Computed values

[HSE06 on r2SCAN geometries] amorphous Ga-Zn oxide (Ga:Zn = 1:5), Zn atom (bonded to 4 O; 3.64 Å from the defect) at an O vacancy holding two H (charge 0; as two H on metals; the missing O was bonded to 2 Ga and 1 Zn; nearest metals Ga at 1.7 Å, Zn at 1.9 Å, Ga at 2.9 Å, Zn at 3.4 Å and Zn at 3.6 Å) (remark: such values missed their lab check; a learned potential made the glass; includes a lasting rearrangement of the glass): ⁶⁷Zn quadrupolar coupling constant C_Q = -19.1 MHz
[HSE06 on r2SCAN geometries] amorphous InGaZnO4, Zn atom (bonded to 4 O; 2.91 Å from the defect) at an O vacancy (charge +2; the missing O was bonded to 1 In, 1 Ga and 1 Zn; nearest metals In at 2.1 Å, Zn at 2.2 Å, Ga at 2.4 Å, Zn at 2.9 Å and Zn at 3.0 Å) (remark: such values missed their lab check; a learned potential made the glass): ⁶⁷Zn quadrupolar coupling constant C_Q = 35.5 MHz
[LAK on r2SCAN geometries] amorphous In-Zn-O with In:Zn = 1:3, Zn atom (bonded to 4 O; to 3 O without the defect; 2.53 Å from the defect) at interstitial H (charge -1; as a hydroxyl; nearest metals Zn at 2.2 Å, In at 2.4 Å, Zn at 2.5 Å, In at 2.6 Å and Zn at 2.6 Å) (remark: such values missed their lab check; a learned potential made the glass; it may ionize in a larger cell; metals trap two of the electrons, and in HSE06 such forms are almost never as stable as charge +1; includes a lasting rearrangement of the glass): ⁶⁷Zn quadrupolar coupling constant C_Q = -25.1 MHz
[HSE06 on r2SCAN geometries] amorphous phase of In-Ga-Zn-O with 2:2:1 cation stoichiometry, Zn atom (bonded to 5 O; 3.37 Å from the defect) at interstitial H (charge -1; as H on metal; nearest metals In at 1.9 Å, In at 2.0 Å, Ga at 2.8 Å, Ga at 3.0 Å and In at 3.3 Å) (remark: such values missed their lab check; a learned potential made the glass; usually not the lowest form at this charge): ⁶⁷Zn quadrupolar coupling constant C_Q = 19.0 MHz
[DFT-r2SCAN] amorphous phase of In-Ga-Zn-O with 5:1:3 cation stoichiometry, Zn atom (bonded to 4 O; 3.78 Å from the defect) at an O vacancy holding one H (charge +1; as H on metal; the missing O was bonded to 3 In and 1 Ga; nearest metals Ga at 1.8 Å, In at 2.2 Å, In at 2.3 Å, In at 2.3 Å and In at 3.4 Å) (remark: such values missed their lab check; a learned potential made the glass): ⁶⁷Zn quadrupolar coupling constant C_Q = 25.2 MHz, η (EFG) = 0.85
[r2SCAN with semicore states] amorphous phase of In-Ga-Zn-O with 1:1:2 cation stoichiometry, Zn atom (bonded to 4 O at 1.89 to 2.03 Å), pristine structure from quench run 2 (remark: such values missed their lab check; a learned potential made the glass): ⁶⁷Zn quadrupolar coupling constant C_Q = -23.4 MHz
[LAK on r2SCAN geometries] amorphous phase of In-Ga-Zn-O with 1:3:6 cation stoichiometry, Zn atom (bonded to 4 O; 3.48 Å from the defect) at an O vacancy holding one H (charge -1; as H on metal; the missing O was bonded to 1 In and 2 Zn; nearest metals Zn at 1.8 Å, In at 2.1 Å, Zn at 2.8 Å, Zn at 2.8 Å and Zn at 3.0 Å) (remark: such values missed their lab check; a learned potential made the glass; it may ionize in a larger cell; metals trap two of the electrons, and in HSE06 such forms are almost never as stable as charge +1): ⁶⁷Zn quadrupolar coupling constant C_Q = 25.1 MHz
[HSE06 on r2SCAN geometries] amorphous phase of In-Ga-Zn-O with 1:1:4 cation stoichiometry, Zn atom (bonded to 4 O at 1.88 to 2.08 Å), pristine structure from quench run 3 (remark: such values missed their lab check; a learned potential made the glass): ⁶⁷Zn quadrupolar coupling constant C_Q = -25.6 MHz
[HSE06 on r2SCAN geometries] amorphous phase of In-Ga-Zn-O with 3:1:2 cation stoichiometry, Zn atom (bonded to 4 O at 1.89 to 2.08 Å), pristine structure from quench run 1 (remark: such values missed their lab check; a learned potential made the glass): ⁶⁷Zn quadrupolar coupling constant C_Q = -27.6 MHz
[LAK on r2SCAN geometries] amorphous phase of In-Ga-Zn-O with 5:1:6 cation stoichiometry, Zn atom (bonded to 4 O; 3.80 Å from the defect) at interstitial H (charge -1; as H on metal; nearest metals Zn at 1.7 Å, Zn at 1.8 Å, In at 2.6 Å, In at 2.9 Å and Ga at 3.0 Å) (remark: such values missed their lab check; a learned potential made the glass; usually not the lowest form at this charge): ⁶⁷Zn quadrupolar coupling constant C_Q = 18.6 MHz
[r2SCAN with semicore states] amorphous In-Zn oxide (In:Zn = 1:5), Zn atom (bonded to 4 O at 1.93 to 2.03 Å), defect-free, quenched sample 1 (remark: such values missed their lab check; a learned potential made the glass): ⁶⁷Zn quadrupolar coupling constant C_Q = 25.6 MHz
[DFT-r2SCAN] amorphous In-Ga-Zn oxide (In:Ga:Zn = 2:1:1), Zn atom (bonded to 4 O; 2.33 Å from the defect) at interstitial H (charge -1; as a hydroxyl; nearest metals Zn at 2.3 Å, In at 2.6 Å, In at 2.7 Å, In at 3.0 Å and In at 3.0 Å) (remark: such values missed their lab check; a learned potential made the glass; it may ionize in a larger cell; metals trap two of the electrons, and in HSE06 such forms are almost never as stable as charge +1): ⁶⁷Zn quadrupolar coupling constant C_Q = -13.5 MHz, η (EFG) = 0.80
[DFT-r2SCAN] amorphous In-Zn-O with In:Zn = 1:1, Zn atom (bonded to 5 O; to 4 O without the defect; 2.87 Å from the defect) at interstitial H (charge +1; as a hydroxyl; nearest metals Zn at 2.4 Å, In at 2.5 Å, Zn at 2.6 Å, In at 2.7 Å and Zn at 2.7 Å) (remark: such values missed their lab check; a learned potential made the glass; includes a lasting rearrangement of the glass): ⁶⁷Zn quadrupolar coupling constant C_Q = -9.0 MHz, η (EFG) = 0.57
[LAK on r2SCAN geometries] amorphous Ga-Zn-O with Ga:Zn = 1:1, Zn atom (bonded to 3 O; 3.97 Å from the defect) at an O vacancy (charge 0; the missing O was bonded to 1 Ga and 3 Zn; nearest metals Ga at 1.6 Å, Zn at 1.8 Å, Zn at 2.5 Å, Zn at 2.7 Å and Ga at 3.6 Å) (remark: such values missed their lab check; a learned potential made the glass): ⁶⁷Zn quadrupolar coupling constant C_Q = 56.5 MHz
[HSE06 on r2SCAN geometries] amorphous In-Zn oxide (In:Zn = 1:2), Zn atom (with a share of the trapped electrons; neighbours O at 1.99, 2.06 and 2.18 Å; nearest metal Zn at 2.65 Å; 3.79 Å from the defect) at interstitial H (charge -1; as a hydroxyl; nearest metals Zn at 2.4 Å, In at 2.4 Å, In at 2.8 Å, Zn at 3.0 Å and In at 3.0 Å) (remark: such values missed their lab check; a learned potential made the glass; it may ionize in a larger cell; metals trap two of the electrons, and in HSE06 such forms are almost never as stable as charge +1): ⁶⁷Zn quadrupolar coupling constant C_Q = -16.3 MHz, η (EFG) = 0.85
[HSE06 on r2SCAN geometries] amorphous phase of In-Ga-Zn-O with 1:3:2 cation stoichiometry, Zn atom (bonded to 4 O at 1.90 to 2.06 Å), pristine structure from quench run 5 (remark: such values missed their lab check; a learned potential made the glass): ⁶⁷Zn quadrupolar coupling constant C_Q = -25.4 MHz
[HSE06 on r2SCAN geometries] amorphous phase of In-Ga-Zn-O with 2:1:3 cation stoichiometry, Zn atom (bonded to 4 O at 1.98 to 2.08 Å), pristine structure from quench run 1 (remark: such values missed their lab check; a learned potential made the glass): ⁶⁷Zn quadrupolar coupling constant C_Q = 17.3 MHz
[LAK on r2SCAN geometries] amorphous Ga-Zn-O with Ga:Zn = 1:2, Zn atom (bonded to 4 O; 3.83 Å from the defect) at an O vacancy holding one H (charge +1; as H on metal; the missing O was bonded to 4 Zn; nearest metals Zn at 1.8 Å, Zn at 2.0 Å, Zn at 2.5 Å, Zn at 3.0 Å and Ga at 3.0 Å) (remark: such values missed their lab check; a learned potential made the glass): ⁶⁷Zn quadrupolar coupling constant C_Q = -6.1 MHz
[HSE06 on r2SCAN geometries] amorphous phase of In-Ga-Zn-O with 2:1:2 cation stoichiometry, Zn atom (bonded to 4 O; 3.70 Å from the defect) at interstitial H (charge -1; as a hydroxyl; nearest metals Ga at 2.3 Å, In at 2.4 Å, Zn at 2.7 Å, In at 2.7 Å and Zn at 2.8 Å) (remark: such values missed their lab check; a learned potential made the glass; it may ionize in a larger cell; metals trap two of the electrons, and in HSE06 such forms are almost never as stable as charge +1): ⁶⁷Zn quadrupolar coupling constant C_Q = 29.4 MHz
[HSE06 on r2SCAN geometries] amorphous In-Zn-O with In:Zn = 2:1, Zn atom (bonded to 4 O at 1.98 to 2.04 Å), pristine structure from quench run 2 (remark: such values missed their lab check; a learned potential made the glass): ⁶⁷Zn quadrupolar coupling constant C_Q = 11.4 MHz